PBEsol predicts that an isolated sheet of Sb3In2GaSe6Te3 has a computed E_g of 0.43 eV.
PBE gives scheelite-type barium tungstate (001) (6.5 Å film) a computed E_g of 4.57 eV.